{"formula": "In5AlAs4Sb2", "sg": "P1", "case": "neutral As vacancy (site 1 of 4), 24-atom cell", "xc": "DFT-r2SCAN", "mean radial displacement of the defect's first coordination shell (positive outward) [Å]": -0.207, "greatest distance moved by any host atom [Å]": 0.759}
{"formula": "BaZnIn3", "sg": "I4mm", "case": "neutral Ba vacancy, 25-atom cell", "xc": "DFT-r2SCAN", "mean radial displacement of the defect's first coordination shell (positive outward) [Å]": -0.034, "greatest distance moved by any host atom [Å]": 0.091}
{"formula": "Ni2AuSn2", "sg": "No. 156", "case": "neutral nickel-on-gold antisite defect (NiAu), 30-atom supercell", "xc": "DFT-r2SCAN", "mean radial displacement of the defect's first coordination shell (positive outward) [Å]": -0.080, "greatest distance moved by any host atom [Å]": 0.179}
{"formula": "WPt9In2", "sg": "No. 123", "case": "neutral platinum-on-indium antisite defect (PtIn), 24-atom supercell", "xc": "DFT-r2SCAN", "mean radial displacement of the defect's first coordination shell (positive outward) [Å]": -0.013, "greatest distance moved by any host atom [Å]": 0.057}
{"formula": "Mg2Zn4S3Se3", "sg": "No. 8", "case": "neutral sulfur vacancy defect (VS) (site 1 of 3), 24-atom supercell", "xc": "DFT-PBEsol", "mean radial displacement of the defect's first coordination shell (positive outward) [Å]": -0.130, "greatest distance moved by any host atom [Å]": 0.629}
{"formula": "Mg3Y3IrPt2", "sg": "P31m", "case": "neutral Pt-on-Mg antisite, 27-atom cell", "xc": "DFT-r2SCAN", "mean radial displacement of the defect's first coordination shell (positive outward) [Å]": -0.028, "greatest distance moved by any host atom [Å]": 0.145}
{"formula": "Fe2CoNi", "sg": "No. 187", "case": "neutral nickel vacancy defect (VNi), 36-atom supercell", "xc": "DFT-PBEsol", "mean radial displacement of the defect's first coordination shell (positive outward) [Å]": -0.032, "greatest distance moved by any host atom [Å]": 0.056}
{"formula": "HfCo2P2", "sg": "No. 164", "case": "neutral cobalt vacancy defect (VCo), 30-atom supercell", "xc": "DFT-r2SCAN", "mean radial displacement of the defect's first coordination shell (positive outward) [Å]": -0.036, "greatest distance moved by any host atom [Å]": 0.118}
{"formula": "VCo4Al5", "sg": "No. 123", "case": "neutral aluminum-on-cobalt antisite defect (Al_Co) (site 1 of 2), 40-atom supercell", "xc": "DFT-r2SCAN", "mean radial displacement of the defect's first coordination shell (positive outward) [Å]": 0.100, "greatest distance moved by any host atom [Å]": 0.105}
{"formula": "NbCo2Te3", "sg": "P21/m", "case": "neutral Te vacancy (next to 3 Co and 2 Nb), 24-atom cell", "xc": "r2SCAN+rVV10", "mean radial displacement of the defect's first coordination shell (positive outward) [Å]": -0.038, "greatest distance moved by any host atom [Å]": 0.091}
{"formula": "namansilite (NaMnSi2O6)", "case": "neutral manganese vacancy defect (VMn), 40-atom supercell", "xc": "DFT-HSE06", "mean radial displacement of the defect's first coordination shell (positive outward) [Å]": 0.192, "greatest distance moved by any host atom [Å]": 0.535}
{"formula": "Ca2HgBr6", "sg": "No. 12", "case": "neutral bromine vacancy defect (VBr) (next to 1 Ca and 2 Hg), 27-atom supercell", "xc": "r2SCAN+D3(BJ)", "mean radial displacement of the defect's first coordination shell (positive outward) [Å]": 0.185, "greatest distance moved by any host atom [Å]": 0.249}
{"formula": "CaPd2Zn2", "sg": "No. 139", "case": "neutral palladium vacancy defect (VPd) (4-fold site), 30-atom supercell", "xc": "DFT-r2SCAN", "mean radial displacement of the defect's first coordination shell (positive outward) [Å]": -0.143, "greatest distance moved by any host atom [Å]": 0.147}
{"formula": "Sc2Co2Si", "sg": "No. 12", "case": "neutral cobalt vacancy defect (VCo), 35-atom supercell", "xc": "DFT-r2SCAN", "mean radial displacement of the defect's first coordination shell (positive outward) [Å]": 0.026, "greatest distance moved by any host atom [Å]": 0.100}
{"formula": "PtSeTe", "sg": "P3m1", "case": "neutral Se vacancy (site 4 of 4), 36-atom cell", "xc": "r2SCAN+rVV10", "mean radial displacement of the defect's first coordination shell (positive outward) [Å]": 0.032, "greatest distance moved by any host atom [Å]": 0.203}
{"formula": "TaVMn2Ir2Al2", "sg": "No. 115", "case": "neutral aluminum-on-manganese antisite defect (Al_Mn), 32-atom supercell", "xc": "DFT-r2SCAN", "mean radial displacement of the defect's first coordination shell (positive outward) [Å]": 0.027, "greatest distance moved by any host atom [Å]": 0.098}